Simulation summary

Within r2SCAN+rVV10, the (001) surface of SiTeS (C2/m) is found to have a surface energy of 0.10 J/m².

Within rev-vdW-DF2, KCl5 (P-1) is found to have a volume of 27.6 Å³ per atom.

LaCoAl4 (Pmma) (temperature: 300) was studied in a constant relaxation time in r2SCAN with spin-orbit coupling, where its Seebeck coefficient without doping at 300 K equals -5 μV/K.

SrZnSnSe4 (Ama2) was studied in r2SCAN+rVV10, where its net magnetic moment equals 0.00 μB per atom.